mBJ run on Ag2In2TeSe3 (C2) finished: calculated band gap = 1.0 eV